Simulation summary

compound & space group & case & theory & ionization potential (IP) [eV] \\
\hline
Sn4Se3S & Pm & (10-1) surface, ending in Sn over Sn and Se, from the bulk band edges & r²SCAN+rVV10 & 4.7 \\
orthorhombic Sr$_2$SnS$_4$ & Ama2, no. 40 & (100) surface, top layer half a layer of Sr, then S, from the bulk band edges & r²SCAN+rVV10 & 5.3 \\
Ru2HfSi & Fm-3m & (111) surface, ending in half a plane of Ru over Si, from the bulk band edges & r²SCAN & 4.3 \\
Rb3H6TeO6Cl3 & R-3c & (02-21) surface, ending in Rb (out of RbHO2) over H, O, HCl, RbCl, Cl (out of HCl) and RbHO2, from the bulk band edges & r²SCAN & 7.0 \\
tetragonal CaScS$_2$F & P4/nmm, no. 129 & (100) surface, top layer CaScS$_2$F, then CaScS$_2$F, from the bulk band edges & HSE06 & 6.8 \\
cubic In$_7$AlAs$_8$ & F-43m, no. 216 & (110) surface, top layer In$_3$AlAs$_4$, then As, from the bulk band edges & r²SCAN+rVV10 & 5.2 \\
MgGaVO4(110) surface & No. 74 & top layer half a plane of Ga, then MgVO4, from the bulk band edges & r²SCAN+U & 5.2 \\
CaGa2O4 & P21/c & (001) surface, ending in 2 O over O, O, Ga, Ga, CaGa and Ga, from the bulk band edges & r²SCAN & 7.7 \\
tetragonal Ag$_3$Ga$_2$AlSe$_6$ & I-4, no. 82 & (103) surface, top layer 3 Se, then GaAl$_2$, from the bulk band edges & r²SCAN & 5.8 \\
orthorhombic ScSbTe$_3$ & Pnma, no. 62 & (001) surface, top layer Te, then Sb, from the bulk band edges & HSE06 & 5.2 \\
monoclinic MnTaO$_4$ & P2/c, no. 13 & (010) surface, top layer 2 O, then Mn, from the bulk band edges & r²SCAN+U & 6.3 \\
rhombohedral Gd$_2$(C$_3$H$_2$O$_6$)$_3$·6H$_2$O & R32, no. 155 & (0001) surface, top layer 3 H, then 3 H and 3 O, from the bulk band edges & r²SCAN+rVV10 & 6.6 \\
rhombohedral CuHPO$_4$ & R-3, no. 148 & (10-11) surface, top layer Cu, then HO$_4$, from the bulk band edges & r²SCAN & 7.5 \\
triclinic SrCo(CO$_3$)$_2$ & P-1, no. 2 & (1-11) surface, top layer O, then O and SrCoC$_2$O$_2$, from the bulk band edges & r²SCAN+U & 5.8 \\
cubic BP & - & (100) surface, top layer half a layer of P, then B, from the bulk band edges & r²SCAN & 6.0 \\
monoclinic SrSeO$_3$ & P2$_1$/m, no. 11 & (001) surface, top layer O, then Se, from the bulk band edges & HSE06 & 6.4 \\
orthorhombic Ba$_2$Cu$_2$O$_5$ & Pna2$_1$, no. 33 & (100) surface, top layer O (out of BaO), then Cu, Ba (out of BaO) and O, from the bulk band edges & HSE06 & 5.5 \\
chalcopyrite-type LiPN$_2$ & - & (101) surface, top layer half a layer of N, then Li, from the bulk band edges & r²SCAN & 5.5 \\
rhombohedral Zr$_2$Ru$_3$Sb$_2$ & R3m, no. 160 & (01-12) surface, top layer half a layer of Ru, then 2 Zr, from the bulk band edges & r²SCAN & 3.4 \\
orthorhombic CsCu$_2$Br$_3$ & Cmcm, no. 63 & (110) surface, top layer Br, then Cs, from the bulk band edges & HSE06 & 5.3 \\
La(SO4)Cl & P21/c & (010) surface, ending in La over O, from the bulk band edges & r²SCAN & 6.6 \\
orthorhombic Gd$_2$Ti$_2$O$_7$ & Cmc2$_1$, no. 36 & (100) surface, top layer Gd$_2$Ti$_2$O$_7$, then Gd$_2$Ti$_2$O$_7$, from the bulk band edges & r²SCAN & 5.7 \\
triclinic ZnIn$_2$TeSe$_3$ & P1, no. 1 & (001) surface, top layer half a layer of In, then Te, from the bulk band edges & HSE06 & 5.7 \\
Ca2SiO4 & P21/c & (011) surface, ending in CaO over Ca, from the bulk band edges & r²SCAN & 5.6 \\
tetragonal Be$_2$SnSiAs$_4$ & I-4, no. 82 & (101) surface, top layer As, then Be and As, from the bulk band edges & r²SCAN & 5.1 \\
rhombohedral Ba$_2$CdB$_6$O$_{12}$ & R-3, no. 148 & (0001) surface, top layer Ba, then 3 O, from the bulk band edges & HSE06 & 6.3 \\
tetragonal BaMnBiF & P4/nmm, no. 129 & (101) surface, top layer Ba, then MnF, from the bulk band edges & HSE06 & 2.9 \\
tetragonal spinel CuCr$_2$O$_4$ & - & (101) surface, top layer half a layer of Cr, then Cu, from the bulk band edges & r²SCAN & 4.1 \\
CaRuO4 & Pbcn & (001) surface, ending in O over O and CaRu, from the bulk band edges & HSE06 & 7.4 \\
cubic Zn$_3$Sb$_4$O$_6$F$_6$ & I-43m, no. 217 & (310) surface, top layer F (out of O$_2$F$_2$), then O (out of O$_2$F$_2$), Sb, Zn$_2$F$_2$, Sb, OF$_2$ (out of O$_2$F$_2$) and ZnO$_2$, from the bulk band edges & HSE06 & 8.5 \\
Ag2HgSiSe4 & I-42m & (103) surface, ending in Se over Si, from the bulk band edges & r²SCAN+rVV10 & 5.6 \\
triclinic Ba$_2$Ru$_7$O$_{18}$ & P-1, no. 2 & (011) surface, top layer O (out of 3 O), then O, Ru, 2 O (out of 3 O) and Ru, from the bulk band edges & r²SCAN & 5.3 \\